First-principles data

Crystal	Space group	Method	Result
trigonal Ga$_2$ZnNi$_3$	P$\bar{3}$m1, No. 164	r2SCAN	modulus of rigidity (G) 47 GPa; Young's modulus 129 GPa
tetragonal HgPt	P4/mmm, No. 123	r2SCAN	density ρ 18.67 g/cc; cohesive energy E$_c$ 3.08 eV/atom; density of states at the Fermi energy 0.243 per eV per atom
triclinic Al$_3$ZnGeN$_5$	P1, No. 1	HSE06	calculated band gap E$_g$ 3.89 eV
tetragonal TaIrO$_4$	I4$_1$md, No. 109	r2SCAN	modulus of rigidity (G) 88 GPa; Young's modulus 236 GPa
CeBiHf10O24	P1	r2SCAN	largest atomic magnetic moment 0.13 Bohr magnetons
tetragonal Cd$_2$Fe$_3$Ti$_4$	I4/mmm, No. 139	r2SCAN	E$_f$ -0.14 eV/atom
cubic BaB$_6$O$_{10}$	P2$_1$3, No. 198	r2SCAN	calculated band gap E$_g$ 5.96 eV
tetragonal Al$_2$TaTi	I4/mmm, No. 139	PBEsol	density ρ 7.35 g/cc; energy relative to the most stable decomposition products 27 meV/atom; density of states at the Fermi energy 0.68 per eV per atom